crystal, symmetry, system, lab value, functional, remark, result
FeTa4P, P4/mcc, -1.2% biaxial strain parallel to (001), -, PBEsol, -, reflectance at 589 nm 55.45 %; refractive index at 589 nm 4.379; extinction coefficient at 589 nm 3.222; refractive index at 193 nm 2.052; extinction coefficient at 193 nm 2.493
MoNbTe4, P-3m1, -, -, optB88-vdW, -, density of states within about 0.4 eV of the Fermi level 0.473 states/eV per atom
AlCuCo, I4mm, uniaxial [100] strain of -0.75%, -, PET-OMat-S (machine-learned potential), -, volume 11.9 Å³/atom
Y2PrMg5, I4/mmm, -, -, PBEsol, -, lattice constant a 5.267 Å; lattice constant c 14.82 Å; density 3.557 g/cm³; mean distance to the nearest neighbour 3.178 Å
CdNb2O6, C2/m, "-3.6% biaxial strain in the (001) plane, other dimensions held", -, LDA, -, "energy relative to the unstrained cell 35.40 meV/atom; mean in-plane stress, positive in tension -13.06 GPa"
Sc9Al3O2, P-3m1, "-3.6% uniaxial strain along [11-20], other dimensions held", -, PBEsol, -, calculated band gap 0.00 eV
NiPbBr6, R-3, -, -, r2SCAN, -, bulk modulus 27 GPa
Au2Cs4SbP, Amm2, -, -, PBEsol, -, hole mass (harmonic mean over directions) 0.860 m_e; shear modulus (Hill average) 5.40 GPa; Young's modulus (Hill average) 14.65 GPa; Poisson's ratio (Hill average) 0.356; longitudinal speed of sound in a polycrystal 2.003 km/s
KCNS, Pbcm, -, formation enthalpy -200.2 kJ/mol (298 K), SevenNet-0 (machine-learned potential), -, formation energy -0.49 eV/atom
La4GeSi3, Pmm2, "ε_biax = +1.5% in the (001) plane, all other strains zero", -, r²SCAN+SOC, -, density of states within about 0.2 eV of the Fermi level 0.862 states/eV per atom
C2N2O, Cmce, -, -, DSH, -, calculated band gap 9.71 eV
n-butane (C4H10), -, external pressure of 1 GPa, -, HSE06+D3, -, calculated smallest direct gap 8.773 eV
WCuS4, P2/c, -, -, r²SCAN+SOC, -, volume 18.4 Å³/atom
In3LiP2Te2, P-4m2, -, -, PBEsol, -, elastic constant C13 31.08 GPa; elastic constant C33 54.10 GPa; elastic constant C44 12.95 GPa; Poisson's ratio (Hill average) 0.332; longitudinal speed of sound in a polycrystal 3.585 km/s; transverse speed of sound in a polycrystal 1.798 km/s
GaAl3BN5, R3m, -, -, PET-OMAD-S (machine-learned potential), -, volume 9.8 Å³/atom
PdPtSi4, R-3m, -, -, PET-OMat-S (machine-learned potential), -, elastic constant C11 135.3 GPa; elastic constant C12 146.1 GPa; elastic constant C13 131.8 GPa; elastic constant C33 145.7 GPa; elastic constant C44 5.87 GPa
C24H14N2O2Se2, P21/c, -, -, mBEEF, doubtful, mean electron effective mass 5.28 m_e
NbS2 (niobium disulphide), R-3m, -, -, rev-vdW-DF2, -, volume 19.8 Å³/atom
Ti4ZrSe10, P-3m1, -, -, r²SCAN+rVV10, -, volume 22.7 Å³/atom
Al2ZnW, Pmm2, -, -, HSE06, -, calculated band gap 0.00 eV
NbSi, P63/mmc, -, -, r2SCAN, -, density of states within about 0.4 eV of the Fermi level 0.558 states/eV per atom; energy relative to the Cmmm structure 10.70 meV/atom
V5S4, I4/m, +1% uniaxial strain along [001], -, PBEsol+DMFT, -, largest lasting moment of a d shell in the paramagnet 0.248 μB; largest instantaneous moment of a d shell 1.863 μB; mass enhancement of the quasiparticles 1.322
Cu3AsS4, I-42m, external pressure of 1.5 GPa, "Cu3AsS4 (enargite, Pmn21) at ambient pressure: refractive index 3.089 (middle principal value)", PBEsol, -, reflectance at 589 nm 32.26 %; refractive index at 589 nm 3.312; extinction coefficient at 589 nm 0.981; refractive index at 193 nm 2.541; extinction coefficient at 193 nm 1.609
Ru6Co, R-3m, -, -, r2SCAN, doubtful: it includes the strain energy of another functional's geometry, formation energy 0.17 eV/atom
Fe2Mn7O6, C2/m, -, -, PBEsol, doubtful, volume 10.1 Å³/atom
Co3Fe3Mn2, R-3m, -, -, PBEsol, doubtful, lattice constant a 2.427 Å; lattice constant c 47.85 Å; density 9.267 g/cm³; mean distance to the nearest neighbour 2.415 Å
W3VSe7Te, P3m1, -, -, rVV10, -, density of states within about 0.4 eV of the Fermi level 0.182 states/eV per atom; spin polarisation near the Fermi level -14.71 %; shear modulus (Hill average) 29.32 GPa; Young's modulus (Hill average) 73.07 GPa; elastic constant C11 153.7 GPa; elastic constant C12 38.60 GPa
MnP-type ZrTe, Pnma, at 3 GPa, -, HSE12s, -, calculated band gap 0.00 eV
Zr4S5Se2Te, P3m1, external pressure of 6 GPa, -, rev-vdW-DF2, "doubtful: the average over energy may be far from the value at the Fermi level itself, and can even change the other way", density of states within about 0.4 eV of the Fermi level 0.458 states/eV per atom
InAg6Ge, Fmmm, -, -, PBEsol, -, density of states within about 0.2 eV of the Fermi level 0.296 states/eV per atom
InB2NSb2, P3m1, -, -, PET-MAD-S 1.6 (machine-learned potential), without LO-TO splitting, highest zone-center phonon frequency 914 cm-1
NbTaB4, P6/mmm, -, -, r2SCAN, doubtful, density of states within about 0.4 eV of the Fermi level 0.305 states/eV per atom